DFT-LDA gives TaLi2SbO6 (R3) a theoretical maximum bandgap in the neighbourhood of the Fermi energy of 3.231 eV and a theoretical energy gap between occupied and unoccupied states of 3.231 eV.
HSE06 hybrid DFT gives a neutral vacant Si site in β-Si3N4 (28 atoms per supercell) a theoretical maximum bandgap in the neighbourhood of the Fermi energy of 4.057 eV, a theoretical energy gap between occupied and unoccupied states of 0.000 eV, a net spin magnetization integrated over the cell of 2.001 μB and a highest spin magnetic moment among all atomic sites of 0.777 μB. Experimentally, undoped Si3N4 (amorphous) has a band gap of 5.0 eV (298 K).
HSE06@PBE gives ordered AlP0.25As0.75 (Cm) a theoretical maximum bandgap in the neighbourhood of the Fermi energy of 2.016 eV and a theoretical energy gap between occupied and unoccupied states of 2.016 eV.
DFT-LDA gives a neutral vacant Ba site (9-fold site) in Ruddlesden–Popper Zr2Ba3O7 (24 atoms per supercell) a theoretical maximum bandgap in the neighbourhood of the Fermi energy of 3.089 eV and a theoretical energy gap between occupied and unoccupied states of 0.000 eV.